Computed values

When Mg3Au4Zn (space group P4/mmm, no. 123) is calculated with r²SCAN, the bulk elastic modulus is 100 GPa.

When Cs6Ho21S34Cl (space group C2/m, no. 12) is calculated with r2SCAN+rVV10, the bulk elastic modulus is 50 GPa.